Simulation summary

Cu4 Ni1 Y1 (space group P-6m2) by r2SCAN -> mean atomic volume 14.2 Å^3/atom
Bi1 Ir1 Mg2 Rh2 (space group P-3m1) by r2SCAN -> mean atomic volume 16.0 Å^3/atom